compound, space group, method, site magnetic moment (max.) [Bohr magnetons], magnetization [T], ferromagnetic stabilization energy relative to the lowest competing magnetic order [meV per magnetic atom]
NiW2O6, P1, r2SCAN+U, 1.62, 0.00, -45